Simulation summary

With DFT-r2SCAN, we obtain for YAgSe2 in No. 12 (under biaxial strain of +1.5% in the (100) plane) a mean atomic volume of 27 Å³ per atom.
With HSE06+D3(BJ), we obtain for C2H10N2O5 in P21212 a calculated band gap E_g of 5.1 eV.